First-principles data

When the electrode reaction [Ru(OH)₃(H₂O)₃]⁺ + H⁺ + e⁻ ⇄ [Ru(OH)₂(H₂O)₄]⁺ in aqueous media is calculated with r2SCAN-D4/SMD//B3LYP-D4 with 12 explicit outer waters (remark: the method's mean absolute error on like measurements is 0.30 V), the standard reduction potential vs SHE is 0.45 V. When (La, F) co-doped rutile TiO₂ with 1 La replacing Ti and 1 F replacing O in 8 formula units (stress-free P1 phase, most stable arrangement tested, ideal rutile frame with a ≤ b, single-domain state at fixed strain and 0 K) is calculated with r2SCAN+rVV10 with PBEsol's Born charges and ε∞ (remark: this method missed its lab check; the rutile cell is partly reconstructed; the cell is polar, so this may be a frozen ferroelectric's response; undoped rutile TiO2 comes out much too soft), the mean static permittivity is 39.1, the static permittivity along a is 32.2, the static permittivity along b is 33.1 and the static permittivity along c is 51.9.